{"formula": "gaseous SiCl4(NHMe2)", "case": "name: tetrachloro(dimethylamine)silicon", "xc": "G0W0@ωB97X-D3(BJ)//ωB97X-D3(BJ)", "remark": "not checked against measurements", "binding energy of occupied level 16 counted down from the HOMO, degenerate levels counted once [eV]": 22.5, "binding energy of occupied level 17 counted down from the HOMO, degenerate levels counted once [eV]": 24.0, "binding energy of occupied level 18 counted down from the HOMO, degenerate levels counted once [eV]": 24.0, "binding energy of occupied level 19 counted down from the HOMO, degenerate levels counted once [eV]": 25.1, "binding energy of occupied level 20 counted down from the HOMO, degenerate levels counted once [eV]": 26.1, "binding energy of occupied level 21 counted down from the HOMO, degenerate levels counted once [eV]": 30.1}